Calculated properties

1. Si(100)-p(2×2) + 6.8 HCl/nm², adsorbed on the bare buckled-dimer surface, 1.18 nm² cell: r²SCAN+rVV10 (remark: a rebuilt layer, which a real surface needn't reach; from a provisional projection) pre-modification mean ICOHP of the Si-Si back bonds that survive, at surface Si that becomes bonded to 1 added H -5.45 eV, post-modification mean ICOHP of surviving Si-Si back bonds at surface Si bonded to 1 added H -5.50 eV